Within r2SCAN+rVV10, a surface W atom (bonded to 10 W, and to C of the adsorbate; 0.1 Å above the adsorbate-free surface's top heavy atom; one of 2 alike) beside the adsorbed product of the step CoCp(CO)2 → Co(C5H5)(CO)* + CO* on bare W(110) (coverage 0.88 per nm²) (remark: the product may have lower forms) is found to have a shortest W–W bond length of 2.71 Å, a maximum W–W bond length of 3.18 Å and a length of the W-C bond to the adsorbed species of 1.99 Å.